Calculated properties

clean Si(001)-(2×1) surface, reaction Ge2H6(g) → GeH3* + GeH3* (dissociative adsorption; the two halves go to facing atoms of two dimer rows) at whichever two nearby dimer atoms give the lowest path (bare Si and bare Si), 2.36 nm² cell
functional: r2SCAN+rVV10
remark: this method missed its lab check on barriers; a state with two lone dangling bonds may have a lower, spin-polarized form
activation barrier from the adsorbed state: 0.62 eV
transition-state energy relative to the separated reactants: -0.09 eV
E_a,rev: 2.18 eV
ΔE‡_overall, largest rise from any state to a subsequent one: 0.62 eV

OH-terminated α-cristobalite SiO2(101), 4.9 single SiOH/nm², reaction O-H* + O-Hf(NEtMe)3* → (O)2Hf(NEtMe)2* + HNEtMe (later ligand exchange; following O-H* + Hf(NEtMe)4 → O-Hf(NEtMe)3* + HNEtMe; the grafted Hf is bonded to one O and one OH of the surface), 1.63 nm² cell
functional: rev-vdW-DF2//r2SCAN+rVV10
remark: r2SCAN+rVV10 missed its lab check on barriers
E_a (relative to an intermediate): 0.05 eV
E_a,rev (from adsorbed products): 0.30 eV
maximum uphill energy along the full pathway through desorption, from any state to any later one: 0.21 eV